With PBEsol (partly with r²SCAN force constants) + T-matrix and Boltzmann transport, we obtain for substitutional beryllium on the carbon site in 3C-SiC (1×10^20 uncharged defects per cm³, each with 2 unpaired electrons) (remark: the same calculation in r2SCAN missed its lab check; leaves out scattering by the defect's spin or reorientation; may not be converged in the phonon mesh; from a small supercell, whose images affect the defect strongly) a κ_lat(200 K) of 177 W m⁻¹ K⁻¹, a κ_lat(400 K) of 117 W m⁻¹ K⁻¹ and a κ_lat(600 K) of 88.9 W m⁻¹ K⁻¹.